ωB97M-V//r2SCAN+rVV10 gives the reaction [C2H3O2]* + CoCp(CO)2 → [C2H3O2]Co(C5H5)(CO)* + CO (CoCp(CO)2 = dicarbonyl(cyclopentadienyl)cobalt) at a full inhibitor layer of acetic acid (bound by AcOH + OH* → C2H3O2* + H2O; 0.7 per nm²) on model SiOCH: methylated a-SiO2, 2.8 Si-CH3 nm⁻², 1.4 OH nm⁻² (1.45 nm² supercell) (remark: not checked against measurements; one patch of a glass that a learned potential made; the slab may have a lower form) a reaction energy (from the separated reactants to the adsorbed products) of 0.90 eV and a reaction energy (from the separated reactants to the separated products) of 1.05 eV.

rev-vdW-DF2//r2SCAN+rVV10 predicts that the reaction [C3H3N2]* + Ru(EtCp)2 → EtCp* + [C3H3N2]Ru(EtCp)* (Ru(EtCp)2 = bis(ethylcyclopentadienyl)ruthenium) at a full inhibitor layer of imidazole (bound by imidazole → C3H3N2* + ½ H2; 3.9 per nm²) on TiN (100), bare (1.78 nm² supercell) (remark: not checked against measurements; other bonds change too) has a reaction energy (from the separated reactants to the adsorbed products) of -0.24 eV.